A bismuth dopant on a hafnium site in hafnium nitride (HfN) (#225) was studied in optB86b-vdW on r2SCAN geometries (remark: not checked against measurements), where its solution energy of Bi relative to bulk Bi and bulk Hf equals 7.63 eV.

Within r2SCAN+rVV10 on rev-vdW-DF2 geometries, an ordered monolayer of the aminosilane C10H16F9NSi (O-H* + R-SiMe2(NMe2) → O-SiMe2R* + HNMe2, R = 1H,1H,2H,2H-perfluorohexyl) on hexagonal 4H-SiC(0001) with one OH per top-layer Si (2.04 molecules per nm², 1 per cell) (remark: this kind of calculation missed its lab check; on the hexagonally stacked one of this polytype's two terraces; such changes were mostly too negative; the uncoated slab has two close forms, which differ in work function) is found to have a work function shift relative to the uncoated surface, from the vacuum potential step in the absence of band bending of 0.54 eV.

Within DFT (r2SCAN), an O atom (of a hydroxyl; neighbours Ga at 1.93 Å (which has 5 O), In at 2.23 Å (6 O); H at 0.987 Å; 0.99 Å from the defect) at interstitial H (charge +1; as a hydroxyl; nearest metals Ga at 2.4 Å, In at 2.6 Å, Ga at 2.7 Å, Ga at 3.1 Å and Ga at 3.2 Å) in amorphous In-Ga-Zn-O (In:Ga:Zn = 3:2:1) (remark: not checked against measurements; a learned potential made the glass; includes a lasting rearrangement of the glass; without the cell's charged background, about 0.2 eV higher per unit of positive charge; with the core hole its sign may differ) is found to have an O 1s binding energy shift in the initial-state approximation, relative to the O mean in the pristine film of 0.67 eV and an initial-state O 1s core-level shift (CLS) from the same atom's binding energy in the pristine structure of 0.94 eV.

a single W adatom on one layer of pseudomorphic Ru on Ir(111) was studied in r2SCAN+rVV10 (remark: the program warned about an electronic state; the added element's arrangement is assumed), where its shortest distance to an Ru atom at the transition state of the lowest-barrier hop equals 2.25 Å, its vertical distance above the clean surface's outermost atom at the saddle of the minimum-barrier hop equals 1.68 Å, its Bader partial charge at the lowest-barrier hop's transition state equals 0.50 e and its adatom spin moment magnitude (Hirshfeld) at the lowest-barrier hopping saddle point equals 0.00 Bohr magnetons.

One N2 molecule in LaAlO₃ with an amorphous structure (at one cell's lowest site, centred 1.9 Å from the nearest atom of the undisturbed glass, closest contact N to O 2.63 Å, at rest) was studied in r2SCAN+rVV10 (remark: a learned potential made the glass; bonds of the glass change), where its highest harmonic vibrational wavenumber of the guest in the rigid glass equals 2470 1/cm, its 2nd largest harmonic wavenumber of the guest species with the host immobilized equals 230 1/cm, its ω_harm of the guest (3rd highest mode, fixed host) equals 210 1/cm, its 4th highest harmonic vibrational wavenumber of the guest in the rigid glass equals 200 1/cm, its 5th highest harmonic vibrational wavenumber of the guest in the rigid glass equals 160 1/cm and its 6th highest harmonic vibrational wavenumber of the guest in the rigid glass equals 120 1/cm.

bulk GaAs (F-43m) in which 3.12% of the gallium sites are occupied by manganese (impurity density 6.9×10²⁰ cm⁻³) (periodic array of neutral dopants, at the undoped r2SCAN lattice, site symmetry -43m, no spin-orbit coupling) was studied in LAK on r2SCAN geometries (remark: not checked against measurements), where its height of the L valley above the bottom of the conduction band in the pure host equals 0.269 eV and its doping shift ΔE_L − ΔE_c of the CB valley at L relative to the band edge equals 0.003 eV.

A Ga atom (neighbours O at 1.93, 1.94, 1.98 and 1.99 Å; H at 1.58 Å; nearest metal Ga at 2.85 Å; 1.58 Å from the defect) at interstitial H (charge -1; as H on metal; nearest metals Ga at 1.6 Å, Ga at 2.1 Å, In at 2.9 Å, Ga at 3.0 Å and Ga at 3.0 Å) in amorphous In-Ga oxide (In:Ga = 1:5) was studied in HSE06 on r2SCAN geometries (remark: such values missed their lab check; a learned potential made the glass; usually not the lowest form at this charge), where its ⁷¹Ga C_Q equals 12.0 MHz and its asymmetry parameter of the nuclear quadrupole interaction equals 0.85.

A Zn atom (bonded to 5 O; to 4 O without the defect; 3.01 Å from the defect) at an O vacancy (charge +2; the missing O was bonded to 2 In and 2 Zn; nearest metals Zn at 1.9 Å, In at 1.9 Å, Zn at 2.0 Å, In at 2.5 Å and Zn at 3.0 Å) in amorphous In-Zn oxide (In:Zn = 1:2) was studied in DFT (r2SCAN) (remark: such values missed their lab check; a learned potential made the glass), where its ⁶⁷Zn NQCC (C_Q) equals 16.6 MHz and its asymmetry parameter of the nuclear quadrupole interaction equals 0.33.

gallium substituting for hafnium near the interface of amorphous HfO₂ on amorphous InGa₃Zn₂O₈ (6.1 Å into the amorphous HfO2 from interface 1, at a site bonded to 7 O) was studied in hybrid DFT (HSE06) (remark: one site in one model; includes a wider rearrangement of the stack; involves a charge at which the stack's own anions bond to each other; this method missed its lab check), where its Fermi level above the amorphous InGa₃Zn₂O₈ VBM at which charge states +2 and +1 have equal formation energy equals 1.45 eV, its trap depth below the conduction band of amorphous InGa₃Zn₂O₈, +2/+1 transition equals 1.41 eV, its Fermi level above the amorphous HfO₂ VBM at which charge states +2 and +1 have equal formation energy equals 0.93 eV, its trap depth below the conduction band of amorphous HfO₂, +2/+1 transition equals 4.62 eV, its Fermi level above the amorphous InGa₃Zn₂O₈ VBM at which charge states +1 and -1 have equal formation energy equals 1.80 eV and its trap depth below the conduction band of amorphous InGa₃Zn₂O₈, +1/-1 transition equals 1.06 eV.

splitting of CHCHCCHCHCHC* into co-products CCHCHCHC* and C₂H₂* on the (100) face of rhodium was studied in optB88-vdW//rev-vdW-DF2 (remark: the same calculation in rev-vdW-DF2 missed its lab check), where its reaction barrier measured from the adsorbed reactant equals 1.17 eV.

Within r2SCAN with HSE06 band edges, a bismuth dopant on a boron site in zinc-blende boron phosphide (#216) (remark: a further charge may be stable) is found to have a most positive stable charge of 2 e and a lowest stable charge state of 0.00 e.

Within r2SCAN on HSE06 geometries, Ca on Hf's site next to Sn on Hf's site in monoclinic HfO2 (P21/c) (charge -1, spin 1/2, about C1 symmetry, nucleus: Hf with 7 O at 1.98 to 2.32 Å, 2.09 Å from the atom with the most spin) (remark: this charge is never the stable one) is found to have an atomic spin population (Voronoi partitioning) of -0.013 electrons.

A native oxygen interstitial adjacent to a native oxygen interstitial in cubic yttrium oxide (#206) (charge -2, C1 symmetry, local vibrational mode: the 3rd highest of 4) was studied in DFT (r2SCAN) (remark: its lab check passed, but had no case like this; may lie within the host's longitudinal optical band), where its Δω_harm (¹⁶O → ¹⁸O at both defect O atoms) equals -4.6 1/cm and its Δω_harm (¹⁶O → ¹⁸O, one O at 2.65 Å from the defect O) equals -4.2 1/cm.

Ir(CH₂CHCH₂)(CO)₃ + Al(CH₃)₃ → Ir(CH₃)(CO)₃ + Al(CH₂CHCH₂)(CH₃)₂ (gas-phase ligand exchange) was studied in ωB97M-V//ωB97X-D3(BJ) (remark: not checked against measurements), where its ΔG_r at 1 bar and 300 °C equals 33.1 kJ/mol and its ΔG_r at 1 bar and 400 °C equals 30.2 kJ/mol.

The ligand transfer F* + Hhfac → hfac* + HF, which hands hfac to the added Ga atom (originally bonded to 6 F) on GaF₃(01-12) plus one GaF₃ unit (2.01 nm² cell) was studied in rev-vdW-DF2//r2SCAN+rVV10 (remark: r2SCAN+rVV10 missed its lab check on barriers; a bond has opened before the start, over an unknown barrier; a lower path may exist; a more strongly bound state lies off this path; a surface atom is also pulled from its site; the barrier may be largely the molecule's release from another site), where its overall barrier including desorption (largest rise from any state to a later one) equals 0.56 eV.

Within r2SCAN on r2SCAN+rVV10 geometries, a Cl atom (in Cl3Si; bonded to Si; one of 2 alike) of reacted SiHCl3 (split into Cl3Si (on Pd) and H (on Pd)) on clean (111) surface of palladium (coverage 0.95 per nm²) (remark: other products may be lower) is found to have a Bader atomic charge q(Cl) in the electronic ground state of -0.70 e, a Bader charge on Cl in the core-hole state, including the charge of the hole of -0.05 e and a core-hole-induced increase in the adsorbate's Bader electron count (overestimates CT) of 0.58.

Within r2SCAN+rVV10, the etch step PF3(g) → F (on 1 Al) + PF2 (on 2 Al and 1 O) (PF3 breaking its P-F bond) on pristine (1-102) facet of α-Al₂O₃ (1.22 nm² cell) (remark: the saddle covers only a later part of the step) is found to have a fluorine–phosphorus separation in the transition state for the bond that breaks of 2.25 Å.

Within RPBE//rev-vdW-DF2, the reaction H2O* + O* → 2 OH* on Si-terminated HfSi(210) (axes b < c < a) is found to have an activation barrier from reactants adsorbed at infinite separation of 0.55 eV.

An O atom (neighbours Ga at 1.83 Å (which has 4 O), Zn at 2.01 Å (4 O), Zn at 2.05 Å (5 O), Zn at 2.30 Å (5 O)) in amorphous InGaZnO4 (cooled at 3 K/ps) (defect-free, quenched sample 8, 1 eV broadening, energy scale calibrated to ZnO's measured peak) was studied in r2SCAN with a full core hole (remark: not checked against measurements; a learned potential made the glass), where its O K-edge absorption cross section at the 1st of 4 peaks equals 1.17 Mb, its absolute height of the 2nd of 4 peaks in the oxygen K-edge absorption spectrum equals 0.93 Mb, its peak absorption cross section σ_peak at the oxygen K edge (3rd peak out of 4) equals 0.65 Mb and its O K-edge absorption cross section at the 4th of 4 peaks equals 0.61 Mb.

Within HSE06 on r2SCAN geometries, an O atom (bonded to 2 In, 1 Ga and 1 Zn; 2.32 Å from the defect) at interstitial H (charge -1; as a hydroxyl; nearest metals In at 2.4 Å, Ga at 2.5 Å, Ga at 2.7 Å, In at 2.8 Å and In at 2.8 Å) in amorphous In-Ga-Zn-O (In:Ga:Zn = 1:4:1) (remark: such values missed their lab check; a learned potential made the glass; metals trap two of the electrons, and in HSE06 such forms are almost never as stable as charge +1; includes a lasting rearrangement of the glass) is found to have a ¹⁷O quadrupolar coupling constant C_Q of 3.80 MHz.

Within HSE06 ΔSCF on r2SCAN+rVV10 geometries, a C atom (bonded to 3 H and N; one of 2 alike) of intact adsorbed SiMe3(NMe2) on clean In₀.₅Ga₀.₅As(110) (coverage 0.69 per nm²) (remark: its lab check passed, but had no case like this; the alloy is an ordered stand-in) is found to have an E_B(C 1s) (adsorbate-free surface E_vac = 0, calibrated to one experimental line) of 290.55 eV.

Within optB86b-vdW on r2SCAN geometries, Cd on Al's site in CuAl2 (I4/mcm) (rich limits set by the pure elements or spontaneous vacancies, ignoring other compounds) (remark: not checked against measurements) is found to have a solution energy of Cd under Cu-rich conditions, relative to bulk Cd of 0.46 eV and a solution energy of Cd under Al-rich conditions, relative to bulk Cd of 0.70 eV.

Within r2SCAN+rVV10, the band of the O-H stretch of weakly hydrogen-bonded OH bonded to Al and Si (one mode per cell) at the reacting site before the step Al-O-H* + HfCl4 → Al-O-HfCl3* + HCl (earlier: AlMe3 monomer binds at O-H and loses Me as CH4, then H2O replaces the grafted group's Me with OH, releasing CH4 (twice)) on SiO₂(101) (α-cristobalite, 4.9 single silanols/nm²) (1.6 nm² cell) (remark: not checked against measurements) is found to have an infrared intensity per cell for polarization perpendicular to the surface of 3.8 km/mol.

a bilayer of ZrSSe (S-Zr-Se from the bottom) on GaSe in AbbA CbA stacking (sites lettered from the bottom, anions in capitals, strained to a common lattice) was studied in HSE06-D3(BJ) on r2SCAN+rVV10 geometries (remark: not checked against measurements; sensitive to the layer spacing, which this method didn't relax), where its E − E(AbbA BaC) equals -20.00 meV per unit cell.

Within LDA on r2SCAN+rVV10 geometries, P in place of Hf at the 180° domain wall on (010) in polar orthorhombic (Pca21) Hf0.5Zr0.5O2 (with the tetragonal pattern reversed and the polar layers in register, which is locally Pbca, cations ordered in planes that alternate along c, charge +1, defect at (0, 0, 0) of the non-polar parent's cell, one defect per 53 Å² of wall, wall moving with oxygen crossing the cation plane) (remark: not checked against measurements) is found to have a barrier to domain-wall motion in the defect-free reference, same wall area of 0.766 eV.

An O atom (bonded to 4 In; to 3 In and 1 Ga without the defect; 3.07 Å from the defect) at an O vacancy with one H 2.3 Å away (charge -1; as H on metal; the missing O was bonded to 4 In; the metals nearest to the vacant site are Ga at 1.6 Å, In at 2.2 Å, In at 2.3 Å, In at 2.6 Å and In at 3.7 Å) in amorphous InGaO_x (In/Ga = 3/1) was studied in HSE06 on r2SCAN geometries (remark: such values missed their lab check; a learned potential made the glass; it may ionize in a larger cell; metals trap two of the electrons, and in HSE06 such forms are almost never as stable as charge +1; the sign means little, as η is near 1), where its ¹⁷O quadrupolar coupling constant C_Q equals -3.11 MHz.

A Zn atom (bonded to 5 O at 1.90 to 2.21 Å) in amorphous InZnO_x (In/Zn = 2/1) (defect-free, quenched sample 6) was studied in HSE06 on r2SCAN geometries (remark: such values missed their lab check; a learned potential made the glass), where its ⁶⁷Zn NQCC (C_Q) equals 13.7 MHz.

Within hybrid DFT (HSE06), C on Ge's site next to S on Ge's site in diamond-cubic Ge (Fd-3m) (net spin 1 μB at charge +1 and 0 μB at charge 0) is found to have a (+1/0) level relative to the valence band maximum of 0.25 eV and a (+1/0) level's depth below the conduction band minimum of 0.54 eV.

Within PBEsol on HSE06 geometries, a calcium dopant on a gallium site adjacent to a tin dopant on a gallium site in β-gallium oxide (#12) (charge +1, spin 1/2, on the Ga site with 6 O at a mean 2.00 Å and the Ga site with 6 O at a mean 2.00 Å, about C1 symmetry, nucleus: Ca with 6 O at 2.12 to 2.32 Å, part of the defect, 2.3 Å from the atom with the most spin) is found to have a calcium-43 NQCC of -3.47 MHz and an atomic spin population (Voronoi partitioning) of -0.002 electrons.

Within DFT (r2SCAN), a Ga atom (bonded to 4 O; 2.56 Å from the defect) at interstitial H (charge -1; as a hydroxyl; nearest metals Zn at 2.5 Å, Ga at 2.5 Å, Ga at 2.6 Å, Ga at 2.6 Å and Ga at 2.8 Å) in amorphous GaZnO_x (Ga/Zn = 5/1) (remark: such values missed their lab check; a learned potential made the glass; metals trap two of the electrons; the sign means little, as η is near 1) is found to have a ⁷¹Ga C_Q of 18.0 MHz and an asymmetry parameter of the nuclear quadrupole interaction of 0.92.

Within PBEsol on HSE06 geometries, P on Si's site next to Ti on Hf's site in HfSiO4 (I41/amd) (charge 0, spin 1/2, about C2v symmetry) is found to have a total spin-up minus spin-down population of the Hf atoms of 0.02 electrons, a total spin-up minus spin-down population of the O atoms of 0.08 electrons, a total spin-up minus spin-down population of the P atoms of 0.00 electrons, a total spin-up minus spin-down population of the Si atoms of 0.00 electrons and a total spin-up minus spin-down population of the Ti atoms of 0.90 electrons.

[TeO(OH)₂(H₂O)](aq) + C₆H₈O₇(aq) = [Te(C₆H₆O₇)(OH)₂(H₂O)](aq) + H₂O (ligand, in any protonation state: citrate) was studied in LC-ωPBE-D3(BJ)/SMD//B3LYP-D4 with no outer waters (remark: not checked against measurements, and ωB97M-V/SMD's mean absolute error on binding constants is 9.3 log units), where its log K at 25 °C equals 5.7.